r²SCAN predicts that Ge2 Ni1 Rh1 in Pmn21, no. 31 has a NN Rh–Ge separation of 2.39 angstrom and a NN Ni–Ge separation of 2.41 angstrom. r2SCAN+rVV10 predicts that Ag2 Br4 F2 Tc1 in P-1, no. 2 has a NN Tc–F separation of 1.91 angstrom, a NN Tc–Br separation of 2.53 angstrom and a NN Ag–Br separation of 2.70 angstrom. r²SCAN gives Al2 Au4 Ga1 Y1 in R-3m, no. 166 a NN Au–Al separation of 2.59 angstrom, a NN Au–Ga separation of 2.75 angstrom and a NN Y–Au separation of 3.03 angstrom. r2SCAN+rVV10 gives Co1 Sb1 Se3 in Pnma, no. 62 a NN Co–Se separation of 2.36 angstrom and a NN Sb–Se separation of 2.65 angstrom. r²SCAN gives Ba2 In1 Np1 O6 in Fm-3m, no. 225 a NN Np–O separation of 2.13 angstrom, a NN In–O separation of 2.16 angstrom and a NN Ba–O separation of 3.03 angstrom. r²SCAN predicts that Fe2 Mn1 Rh3 in P4/mmm, no. 123 has a NN Fe–Rh separation of 2.56 angstrom and a NN Mn–Rh separation of 2.66 angstrom. r2SCAN+U gives Na2 Nb1 O6 U1 in P4mm, no. 99 a NN Nb–O separation of 1.80 angstrom, a NN U–O separation of 2.11 angstrom and a NN Na–O separation of 2.55 angstrom. r²SCAN gives Au4 Ca1 Pd2 in I4/mmm, no. 139 a nearest-neighbour spacing d(Pd–Pd) of 2.70 angstrom, a nearest-neighbour spacing d(Au–Au) of 2.78 angstrom and a NN Ca–Au separation of 2.93 angstrom. r2SCAN+rVV10 predicts that Gd7CoI12 in P1 has a NN Gd–Co separation of 2.59 angstrom and a NN Gd–I separation of 3.05 angstrom. r2SCAN+U gives Zn2MnO3 in Cc a NN Zn–O separation of 1.97 angstrom and a NN Mn–O separation of 2.04 angstrom. r²SCAN gives Ca5Mg2Al in Pbam a NN Ca–Al separation of 3.17 angstrom and a NN Ca–Mg separation of 3.42 angstrom. r²SCAN gives Au3 Ba2 In6 in P-62m, no. 189 a NN Au–In separation of 2.77 angstrom and a NN Ba–Au separation of 3.59 angstrom.